Computed values

r²SCAN+rVV10 predicts that the reaction aniline → NHPh* + H* (by N-H scission, on the surface's metal atoms) on Ru(0001), with a quarter layer of O in hcp hollows (2×2) (1.01 nm² cell) (remark: not checked against measurements) has an adsorbed-product state energy with respect to the isolated reactants of -1.06 eV. PBE0-D3(BJ) on r²SCAN+rVV10 geometries gives the reaction Hf-O + NH3 → Hf-NH2 + H-O of one molecule with one Hf-O bond in HfSiO₄ with an amorphous structure (single 1.93 Å bond picked for low TS energy, attacked Hf 6-fold coordinated by O, leaving O 2-fold coordinated by Hf, bond angle at that O 144°) (remark: the same calculation in r2SCAN+rVV10 missed its lab check on reaction energies; a learned potential made the glass; other bonds change too; the search is unsure in glasses with a metal; the attacked bond doesn't fully break) an E(product) − E(empty glass) − E(free molecule) of -0.92 eV. RPBE//rev-vdW-DF2 predicts that Ta(NH₃)Br₄* → Ta(HBr)(NH₂)Br₃* on the N-terminated ε-TaN(10-11) surface (remark: this method puts whole depositions too far uphill) has a surface reaction energy ΔE, each adsorbate in its own cell of 1.17 eV. r²SCAN+rVV10 predicts that the reaction Hf(NEtMe)4 → HfC12H32N4(H)* (in which the surface's O-H bond parts, with what it took from the surface in brackets; Hf(NEtMe)4 = tetrakis(ethylmethylamido)hafnium) at a full inhibitor layer of (dimethylamino)trimethylsilane (bound by SiMe3(NMe2) + H* → SiC3H9* + C2H7N; 2.5 per nm²), less one molecule per cell, on a-HfO₂ (6.7 OH/nm²) (in-plane cell area 1.19 nm²) (remark: not checked against measurements; a product has no bond to the surface, and might desorb; one patch of a glass that a learned potential made) has an adsorbed-product state energy with respect to the isolated reactants of -1.03 eV. rev-vdW-DF2 predicts that the reaction cyclo[CCHCHCHCH]* → CHCHCHCHC* on Al/Ni-terminated NiAl(110) (remark: not checked against measurements) has a surface reaction energy ΔE, each adsorbate in its own cell of 0.27 eV. r²SCAN+rVV10//rev-vdW-DF2 predicts that the reaction Rh(C2H4)2(Cp)* + H* → Rh(C2H4)2* + CpH* on Rh(211) (remark: this method puts whole depositions too far uphill; a pose with a barely broken bond is lower; the slab's lower magnetic state isn't used) has a surface reaction energy ΔE, each adsorbate in its own cell of -1.33 eV. rev-vdW-DF2 predicts that the reaction Al(CH3CH(CH3)O)(N(CH3)2)* → Al(N(CH3)2)* + CH3CH(CH3)O* on Al-terminated Al3Ti(110) (remark: this method puts whole depositions too far uphill) has a surface reaction energy ΔE, each adsorbate in its own cell of 0.66 eV. optB88-vdW//rev-vdW-DF2 gives CH₃CH₂CH₂(a) → CH₃CHCH₂(a) + H(a) on TiN(100)-N/Ti (remark: not checked against measurements) a surface reaction energy ΔE, each adsorbate in its own cell of 0.68 eV. RPBE//rev-vdW-DF2 predicts that CH₃CO* → CH₃* + CO* on Co(0001) (remark: not checked against measurements) has a surface reaction energy ΔE, each adsorbate in its own cell of -0.53 eV. RPBE//rev-vdW-DF2 gives dissociation of adsorbed SiF₂I₂ into SiFI₂* and F* on Si-terminated NbSi₂(10-12) (remark: not checked against measurements) a surface reaction energy ΔE, each adsorbate in its own cell of -0.48 eV. rev-vdW-DF2 gives the reaction CHNH2* → CHNH* + H* on Ni/Si-terminated NiSi(010) (axes b < a < c) (remark: not checked against measurements) a surface reaction energy ΔE, each adsorbate in its own cell of -0.16 eV. rev-vdW-DF2//r²SCAN+rVV10 gives the reaction SiH2CH3* + H* → SiH2* + CH4(g) (elimination from an adsorbed fragment; the group's CH3 leaves with the other site's H) at two bonded surface atoms (Ge-SiH2CH3 and Ge-H) on otherwise H-covered Si(110) (1.25 nm² cell) (remark: not checked against measurements; the path's product lies well above the lowest) a reaction energy to the separated products of 1.47 eV, a reaction energy (to the adsorbed products, before desorption) of 1.35 eV and an E_des of the gas-phase product of 0.13 eV. r²SCAN+rVV10//rev-vdW-DF2 gives the elementary step *SiH₂F₂ → *SiHF₂ + *H on tetragonal-phase MoSi₂(110) with mixed Mo/Si termination (remark: not checked against measurements) a surface reaction energy ΔE, each adsorbate in its own cell of 0.13 eV. optB88-vdW//r²SCAN+rVV10 predicts that the reaction O-H* + Ru(EtCp)(NC4H4) → O-Ru(EtCp)* + pyrrole (Ru(EtCp)(NC4H4) = (ethylcyclopentadienyl)(pyrrolyl)ruthenium) on hydroxylated monoclinic ZrO₂ (-111) surface with a bridging OH density of 4.5 nm⁻² (in-plane cell area 1.33 nm²) (remark: not checked against measurements) has an adsorbed-product state energy with respect to the isolated reactants of -1.23 eV, an energy of the separated products relative to the separated reactants of -0.10 eV, a ΔE_rxn (separated reactants → separated products, surface annealed) of -0.19 eV and an E_des of the gaseous product of 1.13 eV. rev-vdW-DF2 predicts that the reaction Ni(CH3N(CH3)CH2CHN(CH3)CH3)Cl2* → NiCl2* + CH3N(CH3)CH2CHN(CH3)CH3* on Ni-terminated δ-Ni2Si(100) (axes b < a < c) (remark: this method puts whole depositions too far uphill) has a surface reaction energy ΔE, each adsorbate in its own cell of -0.41 eV. optB88-vdW//rev-vdW-DF2 gives the transfer of one bromine atom from adsorbed Mo(NH)Br₄ to the Mo/N-terminated β-Mo₂N(001) surface to leave adsorbed Mo(NH)Br₃ (remark: this method puts whole depositions too far uphill; the program warned about an electronic state) a surface reaction energy ΔE, each adsorbate in its own cell of -0.89 eV. optB88-vdW//rev-vdW-DF2 predicts that AlH₂I(a) → AlH₂(a) + I(a) on RhAl(110)-Al/Rh (remark: this method puts whole depositions too far uphill; a bond is so stretched that an adsorbate may be little more than its pieces) has a surface reaction energy ΔE, each adsorbate in its own cell of -0.21 eV. rev-vdW-DF2 gives the SiH₃SiH₂* → SiH₃* + SiH₂* step on Si-terminated RhSi(011), MnP prototype, with b < a < c (remark: not checked against measurements; an adsorbate has partly split) a surface reaction energy ΔE, each adsorbate in its own cell of -0.54 eV. r²SCAN+rVV10 predicts that the reaction HfCp(NMe2)3 → Hf(C5H5)(NMe2)2* + NMe2* (opening one of the surface's Si-O bonds; HfCp(NMe2)3 = (cyclopentadienyl)tris(dimethylamido)hafnium) on amorphous SiO2 with 4.1 F per nm² (1.45 nm² cell) (remark: not checked against measurements; one patch of a glass that a learned potential made; the slab has a lower form) has an adsorbed-product state energy with respect to the isolated reactants of -1.59 eV. HSE06-D3(BJ)//r²SCAN+rVV10 gives the reaction Ru(PhEt)(Et-chd) → RuC8H12(H)* + C8H10* (addition of the surface's N-H to its Et-chd ligand and its Ru, with what it took from the surface in brackets, in which further bonds part too; Ru(PhEt)(Et-chd) = (1-ethyl-1,4-cyclohexadiene)(ethylbenzene)ruthenium) on β-Si3N4(0001) with 6.0 OH and 6.0 NH per nm² (1.50 nm² cell) (remark: not checked against measurements; other bonds change too; the path runs on past a lower product; the slab has a lower form) an adsorbed-product state energy with respect to the isolated reactants of 0.63 eV. rev-vdW-DF2 predicts that the step in which adsorbed MoO₂Cl₂ and adsorbed SiI₃ react to give adsorbed MoO₂Cl and adsorbed SiClI₃ on Si-terminated Mo₃Si(110) (remark: this method puts whole depositions too far uphill) has a surface reaction energy ΔE, each adsorbate in its own cell of 0.10 eV. optB88-vdW//rev-vdW-DF2 gives the reaction C2H2* → 2 CH* on Si-terminated tetragonal WSi2(112) (remark: not checked against measurements; the surface itself rearranges) a surface reaction energy ΔE, each adsorbate in its own cell of -0.75 eV. r²SCAN+rVV10//rev-vdW-DF2 predicts that the reaction cyclo[C(CH2CH3)(Si)CHCHCHCH]* → (EtCp)* + Si* on Ru/Si-terminated CsCl-type RuSi(110) (remark: not checked against measurements) has a surface reaction energy ΔE, each adsorbate in its own cell of 0.19 eV. ωB97M-V//r²SCAN+rVV10 predicts that the reaction Be (adatom) + In (top layer) → Be (top layer) + In (adatom) (an adatom's exchange into the top layer) on InP(110) surface without adsorbates (in-plane supercell area 1.47 nm²) (remark: not checked against measurements) has a ΔE_rxn of -1.21 eV.